DFT results

potassium trithioantimonate(III) (K3SbS3) [R3m]
functional: r2SCAN
frequency of the lowest Γ-point optical mode (negative values denote imaginary frequencies): 63.57 cm⁻¹
one-third of the trace of the high-frequency dielectric tensor: 3.700
direction-averaged n(0): 1.923
refractive index difference n_e − n_o: -0.181

NaCdI3 [C2/m], on the lattice of AgCdI3
functional: SevenNet-0+D3(BJ) (machine-learned potential)
remark: without LO-TO splitting
top zone-centre optical mode: 228 cm⁻¹

Al6As5Sb [P3m1], +3% biaxial strain in the (0001) plane, other dimensions held
functional: HSE06
calculated smallest direct gap: 1.306 eV

Nb3Cu2 [I4/mmm]
functional: r2SCAN
DOS within ~0.2 eV of E_F: 0.592 states/eV per atom